Computed values

Calculations on CF2 on Si(111) terminated by one Cl atom per surface Si atom (coverage 0.87 per nm², intact) with HSE06-D3//r2SCAN+rVV10 (remark: not checked against measurements; at best metastable, as a reacted form is lower in r2SCAN+rVV10) yield an adsorption energy E_ads (negative = exothermic) of -0.11 eV.

With RPBE//rev-vdW-DF2, we obtain for MoO2I* on O-precovered Mo(110), 6.2 O nm⁻² (1.12 nm² cell) (remark: the same calculation in rev-vdW-DF2 missed its lab check on clean surfaces; the layer rearranges into a higher form than its reference, and a lower one may exist) an E_ads (negative if bound) of -2.79 eV.